Computed values

## Ga3Al2NP4 (Cm), neutral Ga interstitial, 30-atom cell, from the pure elements
PET-OMat-S (machine-learned potential) results
formation energy: 0.68 eV

## sudburyite (PdSb), neutral Sb-on-Pd antisite, 32-atom supercell
DFT-PBEsol results
density of states within about 0.4 eV of the Fermi level: 0.449 states/eV per atom